First-principles data

When HfCl4 adsorbed on a full inhibitor layer of (dimethylamino)trimethylsilane (bound by SiMe3(NMe2) + H* → SiC3H9* + C2H7N; 2.8 per nm²), less one molecule per cell, on ZnO(0001) (wurtzite, hydroxylated, bridging OH 5.6/nm²) (1.44 nm² cell) is calculated with rev-vdW-DF2//r²SCAN+rVV10 (remark: not checked against measurements; includes a rearrangement of the surface; the polar slab has an unscreened field), the E<sub>ads</sub> of the molecule (negative = bound) is -3.16 eV.
When (cyclopentadienyl)tris(dimethylamido)hafnium adsorbed on a full inhibitor layer of butyl(dimethylamino)dimethylsilane (bound by SiMe2(nBu)(NMe2) → SiC8H20N* + ½ H2; 1.9 per nm²), less one molecule per cell, on bare Ru(0001) slab (1.57 nm² cell) is calculated with r²SCAN+rVV10 (remark: not checked against measurements), the E<sub>ads</sub> of the molecule (negative = bound) is -1.96 eV.
We ran r²SCAN+rVV10 on MoF6 adsorbed on chlorinated m-HfO<sub>2</sub>(-111) (2.3 terminal Cl/nm², 6.9 bridging Cl/nm²) (1.31 nm² cell) (remark: not checked against measurements; includes the strain of a crowded layer) and found that its E<sub>ads</sub> of the molecule (negative = bound) is -0.33 eV.
We ran rev-vdW-DF2//r²SCAN+rVV10 on MoCl5 adsorbed on a full inhibitor layer of (dimethylamino)dimethyl(3,3,3-trifluoropropyl)silane (bound by SiMe2(C2H4CF3)(NMe2) + H* → SiC5H10F3* + C2H7N; 1.8 per nm²), less one molecule per cell, on amorphous Al2O3 with 7.2 OH per nm² (1.11 nm² cell) (remark: not checked against measurements; one patch of a glass that a learned potential made; the slab has a lower form) and found that its E<sub>ads</sub> of the molecule (negative = bound) is -1.90 eV.
We ran r²SCAN+rVV10 on methoxo(methyl)bis(methylcyclopentadienyl)hafnium adsorbed on Si(100)-(2×1), with one NH2 and one H on each dimer, and every NH2 on the same side of the row (1.18 nm² cell) (remark: not checked against measurements; crowded by its periodic images) and found that its E<sub>ads</sub> of the molecule (negative = bound) is -0.83 eV.
When H2 adsorbed on amorphous MoO3 with 4.1 OH per nm² (a model of molybdenum's native oxide), carrying the product of O-H* + Ru(C6H6)(chd) → O-Ru(C6H6)(chd·H)* (1.46 nm² cell) is calculated with r²SCAN+rVV10 (remark: not checked against measurements; one patch of a glass that a learned potential made; the precursor's own reaction is doubtful), the E<sub>ads</sub> of the molecule (negative = bound) is -0.13 eV.
We ran r²SCAN+rVV10 on bis(cyclopentadienyl)dimethylhafnium adsorbed on disordered RuO<sub>2</sub> layer on Ru(0001), with 3.8 OH per nm² (a model of ruthenium's native oxide) (1.57 nm² cell) (remark: not checked against measurements; a lower, reacted state exists; one patch of a glass that a learned potential made) and found that its E<sub>ads</sub> of the molecule (negative = bound) is -1.70 eV.
We ran HSE06-D3(BJ)//r²SCAN+rVV10 on HfCl4 adsorbed on a full inhibitor layer of (tert-butyl)(dimethylamino)dimethylsilane (bound by SiMe2(tBu)(NMe2) + H* → SiC6H15* + C2H7N; 2.1 per nm²) on amorphous SiO<sub>2</sub> surface bearing 4.1 OH groups per nm² (1.45 nm² cell) (remark: not checked against measurements; one patch of a glass that a learned potential made; the slab has a lower form) and found that its E<sub>ads</sub> of the molecule (negative = bound) is -0.84 eV.
When WOCl4 adsorbed on a full inhibitor layer of butanethiol (bound by BuSH → C4H9S* + ½ H2; 5.6 per nm²) on clean TiN(100) (1.78 nm² cell) is calculated with optB88-vdW//r²SCAN+rVV10 (remark: not checked against measurements; the adsorbed precursor is ionized, so this holds only at about one per cell; the reference layer relaxed to a lower form), the E<sub>ads</sub> of the molecule (negative = bound) is -0.84 eV.
We ran r²SCAN+rVV10 on bis(ethylcyclopentadienyl)ruthenium adsorbed on bare Ta(110) (1.23 nm² cell) (remark: the adsorbed molecule has a nearly broken bond) and found that its E<sub>ads</sub> of the molecule (negative = bound) is -4.72 eV.
We ran rev-vdW-DF2//r²SCAN+rVV10 on H2O adsorbed on a full inhibitor layer of butyltrihydroxysilane (bound by Si(nBu)(OH)3 → SiC4H11O3* + ½ H2; 5.4 per nm²) on bare W(110) slab (1.48 nm² cell) (remark: r2SCAN+rVV10 missed its lab check on layers' densities and losses; includes a rearrangement of the surface) and found that its E<sub>ads</sub> of the molecule (negative = bound) is -0.63 eV.
We ran optB88-vdW//r²SCAN+rVV10 on HfCl4 adsorbed on a full inhibitor layer of butanethiol (bound by BuSH → C4H9S* + ½ H2; 5.6 per nm²), less one molecule per cell, on bare Cu(110) (1.08 nm² cell) (remark: not checked against measurements) and found that its E<sub>ads</sub> of the molecule (negative = bound) is -0.63 eV.